a collision-limit estimate on ωB97M(2)//PBE0-D3(BJ) gives the gas-phase reaction Ge(NMe2)3(OH) → Ge(NMe2)2(OH) + NMe2 (remark: not checked against measurements) a maximum possible log10 k∞ at 200 °C, k∞ in s⁻¹ of -14.6, a maximum possible log10 k∞ at 300 °C, k∞ in s⁻¹ of -8.5 and a maximum possible log10 k∞ at 400 °C, k∞ in s⁻¹ of -4.2.
r2SCAN meta-GGA gives In-substituted wurtzite AlN (16.7% cation-site substitution) ((0001) film, 0% biaxial strain, one Al40In8N48 SQS) (remark: not checked against measurements) a c-axis longitudinal speed of sound under open-circuit conditions of 9.58 km/s.
rev-vdW-DF2 predicts that CHNH2(ads) on Si-terminated MoSi2(112), tetragonal phase (remark: the surface itself rearranges) has a net atoms-in-molecules (AIM) charge of the adsorbate of -1.01 e, a work function change upon adsorption at one adsorbate per 1.24 nm² of -0.47 eV and a harmonic ν_max of the adsorbate of 3458 1/cm.
HSE06 on r2SCAN+rVV10 geometries predicts that GaN:Ca,Ti (25 and 25 cat%, respectively), layered hexagonal structure with the layers fixed flat (zero pressure, one Ga24Ca12Ti12N48 SQS) (remark: not checked against measurements) has a relative energy (wurtzite phase = 0) of 207.5 meV per formula unit.
r2SCAN+rVV10 gives Gd substituting for Hf paired with an O vacancy at the 180° domain wall on (010) in polar orthorhombic (Pca2₁) Hf0.5Zr0.5O2 (wall retaining the tetragonal pattern and polar-layer alignment, layer-by-layer cation order along [001], q = +1, defect at reduced coordinates (0, 0, 0) and (0.25, -0.25, 0.25) of the nonpolar parent structure, 3-fold oxygen site, 53 Å² of wall per defect) (remark: not checked against measurements; the wall slides freely from some places; the wall is held partway through a step, so it depends on the defects' spacing; uncorrected for its images' field, which can attract the wall) a defect–wall interaction energy, with attraction counted as positive of 0.600 eV.
ωB97M-V/SMD//B3LYP-D4 predicts that the second transition state in the aqueous cleavage of the Ge-Ge bond of GeF3-GeH3 (a cluster model of germanium) by HF (3 further explicit waters, etchant at 1 mol/L, associative path; at this point: Ge-O forms, Ge-Ge breaks and H transfer) has a Wiberg bond index (WBI) for the Ge-Ge bond to the departing group of 0.40, a q_IAO(central Ge) of 1.68 e, an IAO charge on the leaving Ge of 0.28 e and a Wiberg bond index of the forming Ge–O bond of 0.39.
PBE0-D3(BJ)//ωB97X-D3(BJ) gives the gas-phase abstraction Ru(C2H5)Cp(CO)2 + CH3 → Ru(C2H4)Cp(CO)2 + CH4 (remark: the same calculation in ωB97M-V missed its lab check on transition metals' reaction enthalpies) a 298 K reaction enthalpy of -58.7 kJ mol⁻¹.
transition-state theory on ωB97M-V//r2SCAN+rVV10 with a CCSD(T) cluster correction gives the reaction SiH4(g) + H* → SiH3* + H2(g) (exchange with a surface group; the molecule's Si atom gives one of its own H atoms to the leaving group, and takes the surface's) at a surface Si atom on Si(001)-2x1:H (periodic surface cell, 2.36 nm²) (remark: not checked against measurements) a log10 of the gas-surface reaction rate in s⁻¹ per free site at a reactant gas pressure of 1 Torr and 400 °C of -12.4, a log10 of the gas-surface reaction rate in s⁻¹ per free site at a reactant gas pressure of 1 Torr and 600 °C of -8.2, a log10 of the gas-surface reaction rate in s⁻¹ per free site at a reactant gas pressure of 1 Torr and 800 °C of -5.5, a log10 of the gas-surface reaction rate in s⁻¹ per free site at a reactant gas pressure of 1 Torr and 1000 °C of -3.6 and a log10 of the rate coefficient in s⁻¹ for crossing the barrier out of the adsorbed state at 400 °C of -5.3.
DFT (PBEsol) gives the jump of one solute Fe atom into a neighboring Cu vacancy in Cu [Fm-3m] (2.53 Å jump with fractional vector 0, 0.5, 0.5) (remark: not checked against measurements) a migration energy Em of 0.77 eV.
a mean-field microkinetic model on optB88-vdW//rev-vdW-DF2 (worse than guessing on published processes) predicts that thermal ALD of ruthenium films on Ru(10-15) from the trimethylenemethane complex Ru(tmm)(CO)3 with N2H4 as the second reactant (doses: 10 Pa for 2 s then 100 Pa for 10 s, with 5 s purges, tmm: trimethylenemethane) (remark: this model missed its lab check; every site acts as a step edge in the model; the precursor already loosens a ligand as it lands; the model has no sink for the precursor's carbon, so any that stays limits growth; self-limited growth, with solid C favoured) has a net growth per cycle (GPC) of Ru at 400 °C of 0.76 atoms/nm².
HSE06 + Boltzmann transport with a constant mean free path gives C15 CaPt2 [Fd-3m] (r2SCAN structure) (remark: not checked against measurements) an orbital contribution to the transverse MR ratio (3-axis avg., B·λ = 100 T·nm) of 1.7 %, an orbital contribution to the transverse MR ratio (3-axis avg., B·λ = 1000 T·nm) of 46 %, a relative resistivity change from orbital motion in a longitudinal magnetic field, averaged over three axes at Bℓ = 100 T nm of 1.2 % and a relative resistivity change from orbital motion in a longitudinal magnetic field, averaged over three axes at Bℓ = 1000 T nm of 27 %.
DD-RSH-CAM gives an interstitial palladium atom in rutile titanium dioxide [P4_2/mnm] (remark: a lower state may be missing; less sure for a partly filled d or f shell; this method missed its lab check) a transition level ε(+4/+3) measured from the VBM of 2.08 eV, a transition level ε(+4/+3) measured down from the CBM of 2.00 eV, a transition level ε(+3/+2) measured from the VBM of 2.36 eV, a transition level ε(+3/+2) measured down from the CBM of 1.71 eV, a transition level ε(+2/+1) measured from the VBM of 3.08 eV and a transition level ε(+2/+1) measured down from the CBM of 0.99 eV.